DFT results

Formula, Symmetry, Case, Theory, Remark, Result
BaHg2, No. 15, with the lattice vectors of BaZn2, BEEF-vdW, -, density of states within about 0.4 eV of the Fermi energy 0.691 states/eV per atom
Hf4SnSe6Te4, No. 156, -, DFT-LDA, -, density of states within about 0.4 eV of the Fermi energy 0.236 states/eV per atom
NbMo2O8, No. 164, with the lattice vectors of CrMo2O8, rev-vdW-DF2, -, density of states within about 0.4 eV of the Fermi energy 0.270 states/eV per atom
ordered NiIrGe0.5Si0.5, No. 123, -, r2SCAN meta-GGA, -, density of states within about 0.4 eV of the Fermi energy 0.618 states/eV per atom
Cu8Sn3, C2/m, -, r2SCAN meta-GGA, -, density of states within about 0.4 eV of the Fermi energy 0.290 states/eV per atom; VRH shear modulus G 21.88 GPa; Young's modulus E in the Hill approximation 61.72 GPa; isotropic Poisson ratio (VRH) 0.410; polycrystalline longitudinal elastic wave velocity v_l 3.991 km s⁻¹; polycrystalline shear wave velocity 1.555 km s⁻¹
Sn2C9Si5, No. 160, -, DFT (PBEsol), doubtful, density of states within about 0.4 eV of the Fermi energy 0.174 states/eV per atom
Ba2Mg4NiPt, No. 6, -, HSE06 hybrid DFT, -, density of states within about 0.4 eV of the Fermi energy 0.476 states/eV per atom
Ti5Co2, No. 15, under uniaxial strain of +2% in the [010] direction, HSE06 hybrid DFT, "doubtful: the average over energy may be far from the value at the Fermi level itself, and can even change the other way", density of states within about 0.4 eV of the Fermi energy 0.423 states/eV per atom
Cu2PtNiAl4, No. 74, -, DFT-LDA, -, density of states within about 0.4 eV of the Fermi energy 0.247 states/eV per atom
ordered HfS1.5Te0.5, No. 12, under uniaxial strain of -1% in the [010] direction, MS0, -, density of states within about 0.4 eV of the Fermi energy 0.131 states/eV per atom
HfZrV6Ge4, Amm2, -2.4% biaxial strain in the (001) plane, HSE06 hybrid DFT, "doubtful: the average over energy may be far from the value at the Fermi level itself, and can even change the other way", density of states within about 0.4 eV of the Fermi energy 0.304 states/eV per atom
K2OsRuF12, No. 5, -, DFT (PBEsol), "doubtful: a missing or small moment may come from starting with too little spin, or none", density of states within about 0.4 eV of the Fermi energy 1.048 states/eV per atom
Ir6CoSi7, No. 123, -, LDA (VWN), -, density of states within about 0.4 eV of the Fermi energy 0.507 states/eV per atom
Zn2SbTi3O8, No. 166, with the lattice vectors of Zn2SbNi3O8, HSE06 hybrid DFT, -, density of states within about 0.4 eV of the Fermi energy 0.286 states/eV per atom
Nb2WMoSe8, Pmm2, +2.25% uniaxial strain along [100], r2SCAN+rVV10, -, density of states within about 0.4 eV of the Fermi energy 0.397 states/eV per atom
Nb2TaVSn4Sb4, No. 107, -, MGGAC, -, density of states within about 0.4 eV of the Fermi energy 0.297 states/eV per atom
Pd2ScTe3, No. 164, -, rev-vdW-DF2, -, density of states within about 0.4 eV of the Fermi energy 0.502 states/eV per atom
W2Ag4CuNi, No. 129, -, DFT (PBEsol), -, density of states within about 0.4 eV of the Fermi energy 1.003 states/eV per atom
V4WCr3N4, No. 38, with the lattice vectors of Nb4WCr3N4, TASK, -, density of states within about 0.4 eV of the Fermi energy 0.622 states/eV per atom
MgScRhPt, No. 216, -, DFT (PBEsol), -, density of states within about 0.4 eV of the Fermi energy 0.501 states/eV per atom
Zr8Cu2FeNi, No. 89, -, r2SCAN meta-GGA, -, density of states within about 0.4 eV of the Fermi energy 1.166 states/eV per atom
ordered Hg0.5Zn1.5SnO3, No. 99, -, DFT-LDA, -, density of states within about 0.4 eV of the Fermi energy 0.207 states/eV per atom
In3TeS2, P-3m1, -, rev-vdW-DF2, -, density of states within about 0.4 eV of the Fermi energy 0.280 states/eV per atom
MnFe5Ni2, No. 139, -, DFT (PBEsol), -, density of states within about 0.4 eV of the Fermi energy 1.355 states/eV per atom; spin polarization ratio near the Fermi energy -21.87 %; maximum local spin moment 2.449 μB